{"formula": "AgCuN2C2O2", "sg": "No. 2", "case": "P-1 order with 0% unlike pairs", "xc": "r2SCAN+D3(BJ)", "formation energy [eV per atom]": 0.38}
{"formula": "Pt2SeO", "sg": "No. 123", "xc": "AM05", "formation energy [eV per atom]": 0.53}
{"formula": "lithium cerium ruthenium oxide LiCe2RuO6", "sg": "No. 12", "xc": "PBEsol", "formation energy [eV per atom]": -2.57}
{"formula": "magnesium hafnium nitride MgHf4N5", "sg": "No. 71", "xc": "r2SCAN", "remark": "doubtful: two programs disagree under PBEsol", "formation energy [eV per atom]": -1.82}
{"formula": "sodium thallium tantalum selenide NaTl2TaSe4", "sg": "No. 121", "xc": "rVV10", "remark": "doubtful: it includes the strain energy of another functional's geometry", "formation energy [eV per atom]": -0.69}
{"formula": "potassium palladium zinc chloride K2PdZn2Cl8", "sg": "No. 12", "xc": "PBEsol", "formation energy [eV per atom]": -1.27}
{"formula": "Bi6S4Se2Te3", "sg": "Cm", "xc": "r2SCAN+D3(BJ)", "remark": "doubtful: it includes the strain energy of another functional's geometry", "formation energy [eV per atom]": -0.39}
{"formula": "silver thioarsenate", "sg": "No. 31", "xc": "r2SCAN", "formation energy [eV per atom]": -0.16}
{"formula": "SnCdGe2P3As", "sg": "No. 1", "xc": "PBEsol", "formation energy [eV per atom]": 0.02}
{"formula": "ordered In0.6Al0.4As0.2Sb0.8", "sg": "No. 44", "xc": "SevenNet-0 (machine-learned potential)", "formation energy [eV per atom]": -0.17}
{"formula": "Cd-Hf-Mo compound CdHf2Mo", "sg": "No. 123", "xc": "MS-B86bl", "formation energy [eV per atom]": -0.14}
{"formula": "Y2MnNi4As3", "sg": "P-4m2", "xc": "SevenNet-l3i5 (machine-learned potential)", "formation energy [eV per atom]": -0.72}
{"formula": "Sc-Ta-Nb compound ScTaNb", "sg": "No. 156", "xc": "RPA@r2SCAN", "remark": "doubtful: it includes the strain energy of another functional's geometry", "formation energy [eV per atom]": 0.17}
{"formula": "PbAuTeF", "sg": "No. 129", "xc": "PBEsol", "formation energy [eV per atom]": -0.89}
{"formula": "Be2KBO3F2", "sg": "No. 155", "case": "started as C2", "xc": "rSCAN", "remark": "doubtful: it includes the strain energy of another functional's geometry", "formation energy [eV per atom]": -3.09}
{"formula": "chromium monosulfide", "sg": "No. 194", "xc": "vdW-DF2", "remark": "not the ground state", "formation energy [eV per atom]": -0.54, "experiment": "CrS (monoclinic, C2/c): formation enthalpy -155.65 kJ/mol (298 K)"}
{"formula": "Co9AuSn2", "sg": "P-3m1", "xc": "PBEsol", "formation energy [eV per atom]": 0.16}
{"formula": "scandium rhodium cobalt germanide Sc3RhCo2Ge3", "sg": "No. 38", "xc": "AM05", "remark": "doubtful: it includes the strain energy of another functional's geometry", "formation energy [eV per atom]": -0.82}
{"formula": "BaRuO4", "sg": "I41/amd", "xc": "LDA", "remark": "doubtful: it includes the strain energy of another functional's geometry", "formation energy [eV per atom]": -1.85}
{"formula": "Ta-Mo-Co-Ru compound TaMoCo5Ru", "sg": "No. 123", "xc": "LDA", "remark": "doubtful: it includes the strain energy of another functional's geometry", "formation energy [eV per atom]": -0.19}
{"formula": "cerium palladium arsenide CePdAs2", "sg": "No. 129", "xc": "HSE06", "formation energy [eV per atom]": -1.12}
{"formula": "Fe-Mg-Cd compound FeMg5Cd", "sg": "No. 40", "xc": "SevenNet-l3i5 (machine-learned potential)", "remark": "not the ground state", "formation energy [eV per atom]": 0.12}
{"formula": "Hf-Rh-Mn-Al compound Hf3RhMn2Al3", "sg": "No. 189", "xc": "PBEsol", "formation energy [eV per atom]": -0.45}
{"formula": "zinc rhodium silicide ZnRhSi2", "sg": "No. 129", "xc": "LDA", "formation energy [eV per atom]": -0.35}
{"formula": "Cu-Au-Sn compound CuAuSn8", "sg": "No. 21", "xc": "TM", "remark": "doubtful: it includes the strain energy of another functional's geometry", "formation energy [eV per atom]": -0.11}
{"formula": "Ga4NAs2Sb", "sg": "No. 160", "xc": "PET-OMat-S (machine-learned potential)", "formation energy [eV per atom]": -0.05}
{"formula": "Al2MoC2", "sg": "P-6m2", "xc": "LDA", "remark": "doubtful: it includes the strain energy of another functional's geometry", "formation energy [eV per atom]": 0.17}
{"formula": "chromium iron hydride CrFeH", "sg": "No. 51", "xc": "rVV10", "formation energy [eV per atom]": 0.04}
{"formula": "YFe2CoC", "sg": "P4/mmm", "xc": "r2SCAN+rVV10", "formation energy [eV per atom]": 0.10}
{"formula": "Ni-Ru-Co compound NiRu3Co2", "sg": "No. 38", "xc": "PBEsol", "formation energy [eV per atom]": 0.11}
{"formula": "tantalum germanide Ta2Ge3", "sg": "No. 12", "xc": "MACE-MPA-0 (machine-learned potential)", "formation energy [eV per atom]": -0.12}
{"formula": "ordered In0.5Al2.5PBi2", "sg": "No. 8", "xc": "WC", "remark": "doubtful: it includes the strain energy of another functional's geometry", "formation energy [eV per atom]": -0.03}